Formula	Symmetry	Theory	Result
SrAu4In	F-43m	r²SCAN	mean Sr Bader volume 17.4 Å³; mean Au Bader volume 21.8 Å³; mean In Bader volume 23.2 Å³
FeInV6	Pm-3, #200	r²SCAN	volume 13.9 Å³/atom
Cd2KP3Zn2	R-3m, #166	r²SCAN	E_form -0.36 eV atom⁻¹
Ra3Mo2O6N2	R-3m	r²SCAN	E(VB) − E(VB−1) 0.00 eV
AcN4Rb2Re	Pmn2_1, #31	r2SCAN + SOC	SOC-induced valence-band spin splitting 11 meV; linear spin-splitting coefficient for holes 0.16 eV Å; conduction band spin-splitting energy 0.00 meV; linear spin-splitting coefficient of the conduction band 0.05 eV Å
NiBi3	P21/m	r2SCAN+rVV10	reflectance at 450 nm 61 %; reflectance at 550 nm 60 %; reflectance at 633 nm 61 %; reflectance at 650 nm 62 %
F2H8N2O6P2	C2/c, #15	r2SCAN+rVV10	Pugh's ductility index (B/G) 3.08; longitudinal sound velocity 4.74 km/s; shear wave velocity 2.26 km/s; average elastic wave velocity v_m 2.54 km/s; Debye temperature θ_D 357 K; κ_ph,min 1.1 W m⁻¹ K⁻¹
BePo2Rb2	Ibam, #72	r2SCAN+rVV10	d_NN(Be–Po) 2.61 angstrom; d_NN(Rb–Be) 3.64 angstrom
C19H20O	Cmc2_1, #36	r2SCAN + SOC	SOC-induced valence-band spin splitting 0.00 meV; conduction band spin-splitting energy 0.00 meV
Br6Cs2FeSn	Immm, #71	r2SCAN+U+rVV10 shifted to the HSE06 gap	refractive index at 589 nm for light polarized along a 2.24; index of refraction for b-polarized light (589 nm) 2.23; refractive index n_c at 589 nm 2.22
B2Ir3Na	P6/mmm, #191	r²SCAN	bare intraband plasma frequency ħω_p 5.49 eV; minimum Drude plasma frequency over polarization directions 4.81 eV; energy of the lowest-lying plasmon 8.50 eV; quasi-static Q_LSPR (−ε_1/ε_2) at 633 nm 0.15; fraction of incident sunlight absorbed by an opaque specimen 43 %; T_vis of a 10 nm film 48 %
AgHfS4Y	Imma, #74	r2SCAN + SOC	SOC-induced valence-band spin splitting 0.00 meV; linear spin-splitting coefficient for holes 0.00 eV Å; conduction band spin-splitting energy 0.00 meV; linear spin-splitting coefficient of the conduction band 0.00 eV Å
Cl6CoZn2	C2/c, #15	r2SCAN+U+rVV10	energy offset ΔE to the next same-spin valence band 0.06 eV
Ni2S3Sn	P-3m1, #164	r²SCAN	principal component of the electric field gradient at the tin site -11.8 ×10²¹ V/m²; η_Q(Sn) 0.04; principal component of the electric field gradient at the sulfur site 3.78 ×10²¹ V/m²; η_Q(S) 0.72; absolute value of eQV_zz/h at the sulfur nucleus 6.34 MHz; highest NQR transition frequency for S 3.43 MHz
CaCoGaZn2	P4/mmm, #123	r²SCAN	volume 18.8 Å³/atom
As3Ge2Si	C2/m, #12	r2SCAN+rVV10	Ge 4s orbital occupancy per atom 1.3; normalized first moment of the occupied Ge 4s projected density of states about the VBM -9.35 eV; Ge 4p orbital occupancy per atom 2.5; Si 3p orbital occupancy per atom 2.5; As 4s orbital occupancy per atom 1.7; normalized first moment of the occupied As 4s projected density of states about the VBM -10.68 eV
Pt5Sc6Zn	Immm, #71	r²SCAN	Fermi-level density of states g(E_F) in the presence of SOC 0.52 per eV per atom; atomization energy per atom with SOC 5.43 eV atom⁻¹
MoNi6Pd	P4/mmm, #123	r²SCAN	C11 305 GPa; C12 184 GPa; C13 180 GPa; C33 304 GPa; C44 123 GPa; C66 134 GPa
Co5MnTi6	Immm, #71	r²SCAN	volume 13.2 Å³/atom
Co3Fe	P-1, #2	r2SCAN + SOC	MAE/V 0.18 MJ/m³; magnetocrystalline anisotropy (MCA) 0.012 meV per magnetic atom; magnetocrystalline anisotropy field μ₀H_A 0.20 T; hardness parameter κ 0.21; upper bound on (BH)_max 323 kJ/m³; spin magnetisation 2.22 T
Au2CaIn	Fm-3m, #225	r²SCAN	real part ε_1 of the complex permittivity for 633 nm light -21; imaginary part of the dielectric function at 633 nm 6.9
Co2IrY6	C2/m, #12	r²SCAN	volume 23.8 Å³/atom
Pd5Se12Te	C2/m, #12	r2SCAN+rVV10	volume 21.7 Å³/atom
C26H32N6NiO8	P-1, #2	r2SCAN+rVV10	hole effective mass along [010] 1.1 m₀; hole effective mass perpendicular to the bc plane 14 m₀; m_h* (12° from c*) 36 m₀
Ge2MnO6Zn	P2_1/c, #14	HSE06	max abs(m) in Mn atomic spheres 4.24 μB
AuCuRb2S2	C2/m, #12	r2SCAN+rVV10	volume 30.6 Å³/atom
InIrO6Sr	P-31c, #163	r²SCAN	normalized volume derivative of the magnetic moment, (V/M)(dM/dV) 0.02; bulk modulus 75.1 GPa
MnPd9Sn2	P4/mmm	r²SCAN	Mn 3d projected DOS at the Fermi level (states/eV per Mn atom) 0.20; Pd 4d projected DOS at the Fermi level (states/eV per Pd atom) 0.57; Sn 5s projected DOS at the Fermi level (states/eV per Sn atom) 0.096; Sn 5p projected DOS at the Fermi level (states/eV per Sn atom) 0.21
Pd9Sc2Sr	R-3m, #166	r²SCAN	Sc 3d orbital occupancy per atom 1.6; mean energy of the filled scandium 3d states measured from the Fermi level -2.51 eV; Pd 4d orbital occupancy per atom 9.4; mean energy of the filled palladium 4d states measured from the Fermi level -2.83 eV
TaPd8	I4/mmm	r²SCAN	bulk elastic modulus 199 GPa
Rh5Sc6Si	Cmmm, #65	r²SCAN	Sc 3d orbital occupancy per atom 1.8; mean energy of the filled scandium 3d states measured from the Fermi level -2.64 eV; Rh 4d orbital occupancy per atom 8.4; mean energy of the filled rhodium 4d states measured from the Fermi level -2.90 eV; Si 3p orbital occupancy per atom 3.2; mean energy of the filled silicon 3p states measured from the Fermi level -3.19 eV
Br8KPu4	R-3m, #166	r2SCAN+rVV10	net magnetization 0.00 μB per atom